First-principles data

With SCAN, we obtain for HfZr2Sn3N8 (C2/m) a hole effective mass (harmonic mean over directions) of 0.433 m_e.
With DFT-PBEsol, we obtain for a neutral missing Hf atom (V_Hf) in Ba3ZrHf2O9 (P4/mmm, no. 123) (30 atoms/cell) an average outward breathing displacement of the defect's nearest neighbours of 0.078 Å and a largest host-atom relaxation distance of 0.151 Å.
Calculations on a freestanding sheet of As2Se3 (R-3m, no. 166) (layer count 2) with DFT-HSE06 yield a calculated direct band gap of 0.918 eV. As measured, bulk As2Se3 (phase not stated) has a smallest direct gap of 2.0 eV (single crystal, 300 K, optical absorption).
Calculations on neutral antisite Hf on the W sublattice (Hf_W) (site 3 of 3) in HfW3Al2C2 (P3m1, no. 156) (32 atoms/cell) with DFT-PBE yield a near-Fermi-level density of states (DOS, window half-width ≈ 0.4 eV) of 0.428 states/eV per atom.